Computed values

Formula  Symmetry  System  Theory  Remark  Work function [eV]
TiB (titanium monoboride)  #62  (110)-oriented surface, d_slab = 5.4 Å  MVS  -  3.85
Mn3Si (trimanganese silicide)  #59  (100)-oriented surface, d_slab = 8.2 Å  DFT-r2SCAN  doubtful  4.56